{"compound": "Ta5Cr2", "space_group": "C2/m", "method": "GGA-PBEsol", "bulk modulus [GPa]": 220}